Simulation summary

AlAs (F-43m) with Cd on 6.25% of the Al sites (1.4×10²¹ cm⁻³), periodic array of neutral dopants, at the undoped r2SCAN lattice, no spin-orbit coupling / LAK on r2SCAN geometries (remark: the same calculation in HSE06 missed its lab check; the mass is rough, as the band is strongly mixed) / hole conductivity effective mass: 0.622 mₑ / ħω_p: 1.74 eV